[MACE-MPA-0 (machine-learned potential)] Y4AgIn intermetallic in #123 (remark: without LO-TO splitting): highest zone-center phonon frequency = 130 cm⁻¹
[r2SCAN meta-GGA] Sr2CaSnTe3Se in Pm (remark: doubtful): mean electron effective mass = 0.41 electron masses
[PET-OMAD-S (machine-learned potential)] CaSeO4 in I41/amd: elastic constant C44 = 34.45 GPa, Poisson's ratio (Hill average) = 0.312, longitudinal speed of sound in a polycrystal = 5.493 km/s, transverse speed of sound in a polycrystal = 2.869 km/s, elastic Debye temperature = 399.6 K
[SevenNet-0 (machine-learned potential)] SnGe3C2 in #8 (remark: doubtful: it relaxed to a cell whose proportions differ from the given one's by over 8%): formation energy = 0.48 eV per atom
[mBEEF] K2NaSb (potassium sodium antimonide) in #216: formation energy = -0.47 eV per atom
[r2SCAN meta-GGA] YScSb2 in R-3m: density of states within about 0.2 eV of the Fermi level = 0.133 states/eV per atom, shear modulus (Hill average) = 40.18 GPa, Young's modulus (Hill average) = 100.3 GPa, elastic constant C11 = 117.3 GPa, elastic constant C12 = 35.27 GPa, elastic constant C13 = 47.10 GPa
[r2SCAN meta-GGA] LaZnSi3 (lanthanum zinc silicide) in #119: density of states within about 0.2 eV of the Fermi level = 0.430 states/eV per atom, Drude plasma energy (mean over directions) = 5.121 eV, Drude plasma energy (in the basal plane) = 5.620 eV, Drude plasma energy (along c) = 3.936 eV, resistivity times mean free path, ρλ (mean over directions) = 13.65 10⁻¹⁶ Ω m², resistivity times mean free path, ρλ (in the basal plane) = 12.56 10⁻¹⁶ Ω m²
[DFT (PBEsol)] anticotunnite Li2O, ε_biax = +2.4% in the (001) plane: static dielectric constant = 18.5 [experiment: unstrained Li2O (Fm-3m): static permittivity 6 (at 7-15 GHz, before irradiation, microwave cavity perturbation)]
[HSE06 hybrid DFT] BaNi2Si (barium nickel silicide) in #59: calculated band gap = 0.00 eV
[PET-OMat-S+D3(BJ) (machine-learned potential)] ScInS3 (scandium indium sulfide) in #11, +0.75% axial strain in the [010] direction: volume = 23.6 Å³ per atom
[HSE06+D3(BJ)] Ti2HgCl4 in C2/m: calculated band gap = 0.62 eV
[HSE06 hybrid DFT] CdZn2Se3 (cadmium zinc selenide) in #156, at a pressure of 1.5 GPa: volume = 24.4 Å³ per atom